Simulation summary

Within TASK, near-interface In_Al in an a-Al2O3/a-InGaZnO4 stack (site in the amorphous InGaZnO4 film, 0.2 Å off interface 1, CN = 5 (O)) (remark: one site in one model; the same calculation in HSE06 missed its lab check) is found to have an effective correlation energy U (charge +1) of -0.16 eV.
Within B2GP-PLYP-D3(BJ)//ωB97X-D3(BJ), the gas-phase dissociative ionization e⁻ + Al(vinyl)Cl2 → AlCl2⁺ + C2H3 + 2 e⁻ (remark: not checked against measurements) is found to have a thermochemical threshold energy at 0 K of 11.73 eV.
Within rev-vdW-DF2, the elementary step *Al(N(CH3)2)Br → *Al(N(CH3)2) + *Br on the Al termination of γ-TiAl(110) (remark: this method missed its lab check; the top lies below the separated reactants or products) is found to have an activation barrier from the adsorbed reactant of 0.74 eV.
Within PBE0-D3(BJ)/SMD//B3LYP-D4, the Ge(OH)3-OSi(OH)3 + H3O⁺ acid hydrolysis reaction (aqueous, Ge-O cleavage, SiGe oxide cluster model) (with 3 extra explicit water molecules and 1 M etchant, via an associative route) (remark: this method missed its lab check; probably too high, as the hydronium must stay beside the bond) is found to have a Gibbs energy barrier at 25 °C (largest rise from the reactants or any minimum reached first) of 62.9 kJ/mol and a log10 of the Eyring rate per bond in s⁻¹ (25 °C, 1 mol/L of etchant) of 1.8.
gaseous ZrF2Cl (name: chlorodifluorozirconium) was studied in ωB97X-D3(BJ), where its zero-point energy equals 0.128 eV.
The H-H pair (H(i)–H(i)) in rutile TiO2 [No. 136] (charge +1, spin 1/2, about C1 symmetry, nucleus: Ti with 6 O at 1.99 to 2.04 Å, with the most spin) was studied in HSE06 (remark: hardly checked against measurements for such a metal; this charge is never the stable one; much of the isotropic part may be the PAW potential's error; the orbital term is left out, and may be large), where its isotropic ⁴⁷Ti hyperfine coupling a equals 29.7 MHz.
BuPO3H2 adsorbed on hydroxylated monoclinic ZrO2(-111), with 4.5 bridging OH per nm² (coverage 0.75 per nm², reacted: split into C4H10PO3 (on Zr) and H (on O), 1 O-H bond opened) was studied in rev-vdW-DF2//r2SCAN+rVV10 (remark: not checked against measurements; other products may be lower), where its reactive adsorption energy from the gas (negative if exothermic) equals -2.58 eV.
Within HSE06 on r2SCAN+rVV10 geometries, Sr-doped antipolar orthorhombic Pbca ZrO2 with 3.12% Sr on the cation sites and 1.56% charge-compensating O vacancies on the O sites (epitaxially strained to the (111) plane of the polar phase at -2% biaxial strain, in its own lowest-energy orientation, single Zr31SrO63 SQS) (remark: not checked against measurements) is found to have an energy relative to the polar Pca21 film of -16.5 meV per formula unit.
Within LAK on r2SCAN geometries, an O atom (bonded to 3 In and 1 Ga; 2.72 Å from the defect) at interstitial H (charge -1; as H on metal; nearest metals In at 1.7 Å, Ga at 2.3 Å, In at 3.0 Å, Ga at 3.2 Å and Ga at 3.2 Å) in amorphous In-Ga-O with In:Ga = 3:1 (remark: such values missed their lab check; a learned potential made the glass; the structure isn't a minimum in HSE06; usually not the lowest form at this charge; includes a lasting rearrangement of the glass) is found to have a quadrupole coupling C_Q of ¹⁷O of -2.23 MHz.
The etch step *HfBr3 + HBr(g) → *HfBr3-Br + H (on 1 O) (HBr splitting its H-Br bond; once the site has reacted with 3 HBr) on clean amorphous HfO2 surface (surface unit cell of 1.19 nm²) was studied in r2SCAN+rVV10 (remark: not checked against measurements; a higher saddle may lie on the way; a lower path may exist; a surface atom is also pulled from its site; one patch of a glass that a learned potential made; other bonds change too; the product isn't quite the equation's; the saddle covers only a later part of the step; the saddle covers only part of the step; the saddle may be that of another motion), where its reverse barrier equals 0.80 eV.
Within scalar-relativistic ωB97M-V, a free pair of neutral lanthanum and hafnium atoms (zero of energy at infinitely separated atoms, lowest electronic state obtained) (remark: not checked against measurements; lacks spin-orbit coupling, which matters here) is found to have an interaction energy (1.8 Å apart) of 7.876 eV, an interaction energy (2 Å apart) of 1.460 eV, an interaction energy (2.2 Å apart) of -1.244 eV and an interaction energy (2.4 Å apart) of -1.998 eV.
Within transition-state theory on r2SCAN+rVV10, the etch step (*N)2SiF2 + HF(g) + H2O(g) → (*N)SiF3 + *NH + H2O(g) (HF breaking the Si-N back bond, with H2O as the proton's relay; once the site has reacted with 1 HF) on a-Si3N4 (NH2 areal density = 4.3 nm⁻², NH areal density = 4.3 nm⁻²) (Si site, starting coordination 2 F (1.59, 1.61 Å) + 2 N (1.73, 1.75 Å), rupture of the 1.73 Å bond, lateral cell area 1.16 nm²) (remark: this method missed its lab check on barriers; its edge-sharing tetrahedra may be unusually reactive; one patch of a glass that a learned potential made; one site of one small amorphous model; the surface is metastable, as it has a lower form) is found to have a log10 of the rate constant of crossing the barrier in s⁻¹ (from the adsorbed state, 25 °C) of -9.7, a log10 of the rate constant of crossing the barrier in s⁻¹ (from the adsorbed state, 250 °C) of -0.7 and a log10 of the rate constant of crossing the barrier in s⁻¹ (from the adsorbed state, 600 °C) of 4.1.